First-principles data

Calculations on NiCp(NO) adsorbed on Ni-terminated δ-Ni2Si(100) (axes b < a < c) with rev-vdW-DF2 yield a Ni-N bond length within the adsorbate of 1.84 Å and a N-O bond length within the adsorbate of 1.20 Å.

Calculations on Ni(CH₃CH(CH₃)NC(CH₂)NCH(CH₃)CH₃) on the Si-terminated NiSi₂(111) surface with rev-vdW-DF2 yield a Ni-N bond length within the adsorbate of 2.11 Å.